Calculated properties

BeHg2ZnTe4 (space group R3m), -1.2% biaxial strain in the (10-10) plane by HSE06 hybrid DFT => volume 30.0 Å³/atom
WPd₃ (space group P6₃/mmc) by r2SCAN meta-GGA (remark: without LO-TO splitting) => highest phonon wavenumber at q = 0 (without LO–TO splitting) 238 cm^-1
AlPSiS (space group P3m1) by rVV10 => calculated smallest valence-to-conduction band gap at the same k-point 1.979 eV
rutile SnO2 (space group P42/mnm), +1.5% biaxial strain in the (100) plane by GW (G₀W₀@PBEsol) => calculated energy band gap 2.30 eV; vs experiment: SnO2 (P42/mnm): band gap 3.5 eV (n-type electrode)
MgCd₂PbSSe₃ (space group Pm) by r2SCAN meta-GGA => volume 28.6 Å³/atom
purple plague (AuAl₂), +2.4% (001) biaxial strain, out-of-plane dimension fixed by EAM (force field) => E_strain 8.107 meV/atom, mean in-plane normal stress in the tension-positive convention 2.623 GPa
YTiS (space group P4/nmm) by DFT (PBEsol) => elastic tensor component C13 39.04 GPa, elastic tensor component C33 187.9 GPa, elastic tensor component C44 47.97 GPa, maximum site-projected spin moment 0.356 μ_B, Poisson's ratio (Voigt–Reuss–Hill average) 0.278
SrCaAuZn (space group Amm2) by PET-OMAD-S (machine-learned potential) => ΔHf -0.48 eV/atom
CaPb₃Se₄ (space group Cmmm) by DFT (PBEsol) => volume 27.8 Å³/atom
MgInBr₂Cl (space group P4/mmm), +3% axial strain in the [110] direction by DFT-LDA => volume 25.9 Å³/atom
NbWSiC₃ (space group P3m1) by r2SCAN meta-GGA => frequency of the lowest Γ-point optical mode (negative values denote imaginary frequencies) 90.32 cm^-1
Y₂AgSn (space group Fm3̄m) by DFT-LDA => elastic tensor component C44 43.03 GPa, Poisson's ratio (Voigt–Reuss–Hill average) 0.348, polycrystalline longitudinal sound velocity 4.048 km/s, transverse wave speed cT in a polycrystalline solid 1.953 km/s, Debye temperature from elastic constants 228.7 K
FeCo₄Ge₃ (space group P4/mmm) by MACE-MPA-0 (machine-learned potential) => ΔHf -0.07 eV/atom
Ba₂AuCuP₂ (space group P6̄m2) by PET-OMat-S (machine-learned potential) => volume 25.2 Å³/atom
MgHfIrAl (space group F4̄3m) by DFT (PBEsol) => volume 16.1 Å³/atom
MgMn₃STe₃ (space group Amm2) by DFT (PBEsol) (remark: not the ground state) => volume 28.4 Å³/atom
Sr₂HFCl₂ (space group P4̄m2) by HSE12 => volume 19.7 Å³/atom
ordered Mg₀.₃₇₅Cd₀.₃₇₅Zn₀.₂₅O (space group P4mm) by r2SCAN meta-GGA => ΔHf -1.88 eV/atom
MnPd₂PtO₆ (space group Cmmm), +1.5% (001) biaxial strain, out-of-plane dimension fixed by WC => magnetization M 0.43 μB/atom
ordered Cd₀.₆₂₅Hg₀.₁₂₅Zn₀.₂₅Te (space group P3m1) by DFT (PBEsol) (remark: without LO-TO splitting) => highest phonon wavenumber at q = 0 (without LO–TO splitting) 185 cm^-1
Ir₃Au (space group Cmmm), using the Pt₃Au cell parameters by DFT-LDA => DOS within ~0.2 eV of EF 1.540 states/eV per atom
CdB₂O₄ (cadmium metaborate) (space group Cccm) by HSE06 hybrid DFT => electron effective mass 0.53 m0
Mg₂PdAg (space group Fm3̄m) by HSE06 hybrid DFT => DOS within ~0.2 eV of EF 0.279 states/eV per atom, average electron speed at the Fermi level 12.88 10⁵ m/s
V3Zn6Al2Ga (space group C2/m), at 8 GPa by DFT (PBEsol) => calculated energy band gap 0.00 eV